Si(111) bearing one H per top Si atom, following adsorption of 1.7 HCl per nm², removal of one surface atom as SiCl2(g), surface area of 1.15 nm² per cell by rev-vdW-DF2//r2SCAN+rVV10 (remark: not checked against measurements; a rebuilt layer, which a real surface needn't reach; an upper bound) -> removal energy (at the easiest site found, with any ligands taken from the surface) 1.68 eV
initially bare 4H-SiC(11-20), after adsorbing 18.6 H per nm², removal of one surface atom as CH4(g), 1.07 nm² cell by r2SCAN+rVV10 (remark: not checked against measurements; a rebuilt layer, which a real surface needn't reach; an upper bound) -> removal energy (at the easiest site found, with any ligands taken from the surface) 3.68 eV